First-principles data

Within a mean-field microkinetic model on r2SCAN+rVV10//rev-vdW-DF2 (worse than guessing on published processes), thermal ALD of NbSi2 on Si-terminated NbSi2(10-12) from Nb(CH3)3Cl2, then SiH4 (doses: 10 Pa for 2 s then 100 Pa for 10 s, with 5 s purges) (remark: this model missed its lab check; the model has no sink for the precursor's carbon, so any that stays limits growth; some by-products' volatility is assumed; saturation is unsure, as dense layers rebuild the surface; no growth of NbSi2, with solid SiC favoured; that may be false, as this functional puts deposition too far uphill) is found to have a net growth per cycle of niobium at a deposition temperature of 200 °C of 0.00 atoms/nm², a net growth per cycle of silicon at a deposition temperature of 200 °C of 0.00 atoms/nm², a net growth per cycle of niobium at a deposition temperature of 300 °C of 0.012 atoms/nm² and a net growth per cycle of silicon at a deposition temperature of 300 °C of 0.025 atoms/nm².